DFT results

Compound  Functional  d(ad–O), shortest, most stable site [Å]  Perpendicular height over the clean surface's highest atom, in the most favorable site [Å]  Bader charge in the ground-state adsorption site [e]  abs(μ_spin) on the adatom (Hirshfeld, lowest site) [μB]
a single P adatom on bare MgO(100)  r²SCAN+rVV10  1.77  1.78  -0.16  0.71